## Sc$_2$Co$_9$Ga (P4/mmm)
DFT-PBEsol results
formation energy from the elements: -0.07 eV per atom

## RuNi$_2$Al$_3$ (P-3m1)
mBEEF results
remark: doubtful: it includes the strain energy of another functional's geometry
formation energy from the elements: -0.79 eV per atom

## Sc$_5$Cu$_4$Al (P4/mmm)
DFT-r2SCAN results
formation energy from the elements: -0.33 eV per atom

## Nb$_2$AgCo$_3$ (R-3m)
mBEEF results
remark: doubtful: it includes the strain energy of another functional's geometry
formation energy from the elements: 0.27 eV per atom

## Li$_4$IrAuIn$_2$ (P-6m2)
DFT-PBEsol results
formation energy from the elements: -0.25 eV per atom

## W2Mo2S5Te3 (P3m1)
DFT (LDA) results
remark: doubtful: it includes the strain energy of another functional's geometry
formation energy from the elements: -0.69 eV per atom

## Hf2Ti2Si3 (C2/m)
WC results
remark: doubtful: it includes the strain energy of another functional's geometry
formation energy from the elements: -0.63 eV per atom

## Cd3Sn3S4Se2 (C2/m)
PET-MAD-S 1.6 (machine-learned potential) results
formation energy from the elements: -0.56 eV per atom